{"compound": "dried non-crystalline SiO2 with strained, surface-exposed Si and free OH at an areal density of 1.4 nm⁻²", "system": "surface Si atom (bonded to 4 O, and to O of the adsorbate; 1.0 Å below the adsorbate-free surface's top heavy atom) beside intact adsorbed H2O, surface coverage 0.69 nm⁻²", "method": "r2SCAN ΔSCF on r2SCAN+rVV10 geometries", "remark": "its lab check passed, but had no case like this; one small patch, and a learned potential made the glass; the surface is metastable, as it has a lower form; at best metastable, as a reacted form is lower", "Si 2p3/2 XPS binding energy referred to the vacuum level of the surface before adsorption and calibrated to a single measured peak [eV]": 109.48, "Si 2p3/2 binding energy shift relative to the substrate peak [eV]": 0.66, "initial-state Si 2p3/2 chemical shift referenced to the substrate signal [eV]": 0.68, "final-state relaxation term in BE(Si 2p3/2) − BE(substrate Si 2p3/2) [eV]": -0.02}
{"compound": "V_O in amorphous In-Ga-Zn-O (In:Ga:Zn = 5:1:6 at. ratio)", "system": "avg. over sites", "method": "HISS + transition-state theory with r2SCAN prefactors", "remark": "a learned potential made the glass; not checked against measurements", "log10 vacancy hopping rate [s⁻¹], lowest-Ea jump, charge +2, 100 °C": 5.1, "log10 vacancy hopping rate [s⁻¹], lowest-Ea jump, charge +2, 250 °C": 7.2, "log10 vacancy hopping rate [s⁻¹], lowest-Ea jump, charge +2, 400 °C": 8.5}
{"compound": "sinoite (N2OSi2)", "system": "complex of an interstitial hydrogen atom and an interstitial hydrogen atom, charge +1, spin 1/2, about C1 symmetry, nucleus: Si with 1 O at 1.61 Å and 3 N at 1.70 to 1.82 Å, 3.35 Å from the atom with the most spin", "method": "r2SCAN on HSE06 geometries", "remark": "this charge is never the stable one; the isotropic part lacks core polarization", "isotropic hyperfine constant a(²⁹Si) [MHz]": 2.28, "anisotropic part b of the silicon-29 hyperfine interaction (where A∥ = a + 2b) [MHz]": -0.37}
{"compound": "beta-Si3N4", "space_group": "P63/m", "system": "As on N's site, on the N site with 3 Si neighbours at a mean 1.74 Å, net spin 0 μB at charge -2 and 1 μB at charge -3", "method": "r²SCAN", "remark": "it has rearranged away from the named sites; one charge is never the lowest (negative U); such energies were too low in their lab check", "vertical photoionisation energy for electron release from charge state -3 [eV]": 1.51, "classical (Franck-Condon) emission energy for radiative hole capture at charge -3 [eV]": 3.48}
{"compound": "Mn at the Σ7 (21-30)[0001] symmetric tilt grain boundary in hcp Ru", "system": "one solute atom per 0.61 nm²", "method": "RPBE", "remark": "only its sign in r2SCAN was checked against measurements; the host has moments that may be an artifact", "solute-induced change in the work of separation per solute atom in the Rice-Wang model, solute staying where cleavage leaves it (negative = embrittling) [eV]": -0.23}
{"compound": "AlOs", "space_group": "Pm-3m, #221", "system": "interstitial carbon atom", "method": "PBEsol + defect scattering theory", "remark": "not checked against measurements; spin-orbit coupling would change it", "residual resistivity per atomic percent in the dilute limit [μΩ cm per at.%]": 3.50}
{"compound": "diamond cubic Si", "system": "complex of an interstitial oxygen atom and a substitutional aluminum atom, net charge -1 e", "method": "r²SCAN", "remark": "such values missed their lab check; one k-point can split like atoms by about 0.3 eV; the frozen core may make Si's shifts 10 to 20% too large", "ΔEB(Si 2p) relative to the perfect crystal (initial state, mean of 2 atoms 4.1 Å from the defect centre) [eV]": -0.19, "initial-state Si 2p core-level binding energy shift relative to the pristine crystal for an atom 4.2 Å from the defect center [eV]": -0.43, "ΔEB(Si 2p) relative to the perfect crystal (initial state, mean of 2 atoms 4.3 Å from the defect centre) [eV]": -0.33}
{"compound": "W (110), bare", "system": "reaction PhCOOH → C7H5O2* + H* (by O-H scission; PhCOOH = benzoic acid), lateral cell area 1.13 nm², under 10 Pa of gas", "method": "transition-state theory on optB88-vdW//r2SCAN+rVV10", "remark": "r2SCAN+rVV10 missed its lab check on sticking probabilities", "Arrhenius activation energy for reaction from the adsorbed state (250 °C) [eV]": 0.27, "decadic logarithm of the rate coefficient in s⁻¹ for reaction out of the adsorbed state at 250 °C": 10.4, "log10(k_−1/s⁻¹) for the reverse step at 250 °C": -2.4, "log10 of the reaction probability at 250 °C": 0.0}
{"compound": "gaseous Ga(OiPr)", "system": "name: isopropoxogallium", "method": "CCSD(T)//ωB97X-D3(BJ)", "remark": "not checked against measurements", "ionization energy without geometry relaxation [eV]": 9.22, "IE_ad [eV]": 8.97}
{"compound": "solid In(CH2tBu)(acac)(Me) (CH2tBu has SMILES CC(C)(C)[CH2-])", "system": "molecular crystal, space group P21/c, Z = 4 in the primitive cell", "method": "rev-vdW-DF2", "remark": "this method missed its lab check on differences between like compounds", "ΔZPVE (solid → vapor) [kJ/mol]": -4.5}
{"compound": "amorphous HfO2 with 6.7 OH per nm²", "system": "surface Hf atom (bonded to 6 O, and to S of the adsorbate; 3.3 Å below the adsorbate-free surface's top heavy atom) beside intact adsorbed EtSH, coverage 0.84 per nm²", "method": "HSE06 ΔSCF on r2SCAN+rVV10 geometries", "remark": "its lab check passed, but had no case like this; one small patch, and a learned potential made the glass; less sure for a transition metal in a compound", "Hf 4f7/2 binding energy shift relative to the substrate peak [eV]": 0.23}
{"compound": "short-circuited NiSi2(001)/ZrO2(001)/NiSi2(001) capacitor with a ferroelectric Pca2_1 film and Si-terminated electrodes", "system": "8 cation layers thick, fluorite-type NiSi2 strained to match the film, abrupt interfaces, single domain, polarization relative to cubic fluorite", "method": "PBEsol with a finer k-mesh on r2SCAN+rVV10 geometries", "remark": "the same calculation in HSE06 missed its lab check; the electrode is strained by up to 5.8%; an electrode reconstructed", "n-type Schottky barrier with polarisation pointing away from the interface [eV]": 0.97, "φBn at the interface where P points from the film into the electrode [eV]": 0.86, "hole SBH at the interface on the tail side of the polarization vector [eV]": 2.84, "hole Schottky barrier height with polarization pointing toward the interface [eV]": 2.95}
{"compound": "amorphous multicomponent oxide with In, Ga and Zn cations in a mole ratio of 4:1:1", "system": "O atom (bonded to 4 In; 2.48 Å from the defect) at an O vacancy (charge +2; the missing O was bonded to 3 In and 1 Ga; nearest metals Ga at 1.6 Å, In at 2.1 Å, In at 2.5 Å, In at 2.8 Å and In at 3.3 Å)", "method": "r²SCAN", "remark": "not checked against measurements; a learned potential made the glass; without the cell's charged background, about 0.2 eV higher per unit of positive charge; with the core hole its sign may differ", "O 1s binding energy shift in the initial-state approximation, relative to the O mean in the pristine film [eV]": 0.19, "initial-state contribution to the O 1s binding energy shift, referenced to the same atom with no defect present [eV]": 0.06}
{"compound": "HfO4Zr", "space_group": "Cmmm, #65", "system": "interstitial tungsten atom", "method": "DD-RSH-CAM", "dNN(W–O) at q = 0 [angstrom]": 2.13, "dNN(W–O) at q = -2 [angstrom]": 2.12, "dNN(W–O) at q = -4 [angstrom]": 2.13}
{"compound": "C-type O3Y2", "system": "oxygen divacancy, most stable geometry for each charge state", "method": "r²SCAN", "remark": "a doubtful electronic state; not checked against measurements", "minimum principal component of the elastic dipole tensor for q = 0 (positive = expansive) [eV]": 0.8, "middle principal value of the elastic dipole tensor Pij at q = 0 (positive = expands the crystal) [eV]": 2.4, "largest eigenvalue of the defect force-dipole tensor at charge 0 (positive when the defect expands the lattice) [eV]": 3.1}
{"compound": "amorphous multicomponent oxide with In, Ga and Zn cations in a mole ratio of 5:1:3", "system": "O atom (bonded to 2 In and 2 Zn at 1.95 to 2.20 Å), defect-free quenched configuration #4", "method": "HSE06 on r2SCAN geometries", "remark": "such values missed their lab check; a learned potential made the glass", "¹⁷O quadrupolar coupling constant C_Q [MHz]": -1.90}
{"compound": "4-layer stack of BN in Ab Bc Ab Ba stacking", "system": "stacking written from the bottom layer up, anion sites capitalized", "method": "r2SCAN+rVV10", "lattice const. (fixed to the 1L value) [angstrom]": 2.498}
{"compound": "amorphous multicomponent oxide with In, Ga and Zn cations in a mole ratio of 1:2:1", "system": "O atom (bonded to 1 In and 2 Ga; 4.00 Å from the defect) at an O vacancy holding one H (charge +1; as H on metal; the missing O was bonded to 2 In and 1 Ga; nearest metals In at 2.0 Å, In at 2.1 Å, Ga at 3.0 Å, In at 3.3 Å and Zn at 3.3 Å)", "method": "r²SCAN", "remark": "such values missed their lab check; a learned potential made the glass", "¹⁷O quadrupolar coupling constant C_Q [MHz]": 5.83, "ηQ": 0.41}
{"compound": "aqueous [Si(C2H2O3)(OH)2(H2O)] complex", "system": "trigonal bipyramidal, singlet, ligand bound by 1 alcohol O and 1 carboxyl O; ligand, in any protonation state: glycolate", "method": "B3LYP-D4/C-PCM with no outer waters", "maximum harmonic frequency ω_max [cm-1]": 3817}
{"compound": "an isolated pair of neutral Ne and Ba atoms", "system": "lowest electronic state found, the interaction energy over the bare nuclei's repulsion", "method": "scalar-relativistic r2SCAN", "remark": "not checked against measurements", "Coulomb screening factor for atoms 1.2 Å apart": 0.00615, "Coulomb screening factor for atoms 1.3 Å apart": 0.00464, "Coulomb screening factor for atoms 1.4 Å apart": 0.00353, "Coulomb screening factor for atoms 1.5 Å apart": 0.00267, "Coulomb screening factor for atoms 1.6 Å apart": 0.00200, "Coulomb screening factor for atoms 1.8 Å apart": 0.00108}
{"compound": "the reaction SiO* → O* + Si* on Si-terminated TaSi2(10-12)", "method": "RPBE//rev-vdW-DF2", "activation barrier relative to the adsorbed reactant [eV]": 0.41, "transition-state level on the energy profile, with the gas-phase reactant as zero [eV]": -1.63}
{"compound": "aqueous conversion of [WO(O2)3]²⁻ (pentagonal bipyramidal, singlet, ligand bound by 6 O) to [WO(HO2)(O2)2(OH)]²⁻ (pentagonal bipyramidal, singlet, ligand bound by 5 O, protonated at O)", "system": "balanced by liquid water; ligand, in any protonation state: peroxide", "method": "ωB97M-V/SMD//B3LYP-D4 with 12 explicit outer waters and a learned potential's vibrations", "remark": "not checked against measurements; unsure by about 10 kJ/mol", "standard Gibbs free energy change at 25 °C [kJ/mol]": 8.0}
{"compound": "reaction Ir(acac)* + O* → Ir(CH3C(O)CC(CH3)O)* + OH* on Ir(111)", "system": "acac: acetylacetonate", "method": "r2SCAN+rVV10//rev-vdW-DF2", "remark": "this method puts whole depositions too far uphill", "energy change of the surface reaction, each species adsorbed on its own [eV]": 0.04}
{"compound": "gas-phase dissociation GaCl2(NSi2H6)⁺ → GaCl2 + NSi2H6⁺ (rearranged)", "method": "ωB97M-V//ωB97X-D3(BJ)", "remark": "not checked against measurements", "dissociation energy D_0 [eV]": 0.23}